Calculated properties

[DFT (r2SCAN)] rhombohedral HgNiO2 (mercury nickel oxide) [R-3m, #166]: volume = 12.7 Å³ per atom
[r²SCANh] monoclinic Sr3Li4Ge2N6 [C2/m, #12]: electronic permittivity = 4.77, lowest optical vibration at Γ = 50 cm⁻¹, highest vibration at Γ, with the longitudinal shift = 801 cm⁻¹
[HSE06+D3] β-plumbous oxide: computed band gap = 2.94 eV [experiment: band gap 2.8 eV (massicot)]
[DFT (r2SCAN)] tetragonal Ti-Pt compound Ti2Pt [I4/mmm, #139], (103) surface plane: surface energy = 1.97 J/m²
[hybrid DFT (HSE06)] monoclinic GaSiO3 [P21, #4]: computed least direct gap = 1.37 eV, computed band gap with spin-orbit coupling = 1.37 eV
[DFT (r2SCAN)] SiSe [Cmc21]: computed Kane energy of the transition across the least direct gap = 0.13 eV
[G0W0 with spin-orbit coupling] AgZnGaTe3 [C2221]: computed band gap = 1.35 eV
[DFT (r2SCAN)] Y3Zr2N4 [P-3m1]: contrast of the reflectance between polarisations at 633 nm = 4 points
[DFT (r2SCAN)] orthorhombic Sr3GeBr2 [Immm, #71], (001) surface plane: surface energy = 0.21 J/m²
[a photodiode's simulation (drift-diffusion, with HSE06's gap and carriers and r²SCAN+rVV10's spectrum)] orthorhombic CdSbS2Cl [Pnma, #62] (remark: for evenly absorbed light, since the calculation absorbs none): photodiode bandwidth = 1.50 GHz, saturation current density = 1662.1 A/cm²
[DFT-PBEsol] tetragonal Sc4TiN5 (scandium titanium nitride) [I4/m, #87]: shear modulus = 178 GPa, Young's modulus = 426 GPa
[r²SCAN+U] Mg3WO6 [R-3]: density = 5.37 g/cm³, energy above competing phases = 34 meV/atom
[linear response in PBEsol] rhombohedral Ta2Al4C5 (tantalum aluminum carbide) [R-3m, #166]: electron-phonon coupling λ = 0.61
[DFT (r2SCAN)] TiMo3 [Immm], (112) surface: surface energy = 2.78 J/m²
[DFT (r2SCAN)] hexagonal BaGeTeO6 [P-6c2, #188]: computed band gap = 3.90 eV
[linear response in r²SCAN] orthorhombic Tc2Si (technetium silicide) [Pnma, #62], spin-orbit: if heavy: electron-phonon coupling λ = 0.84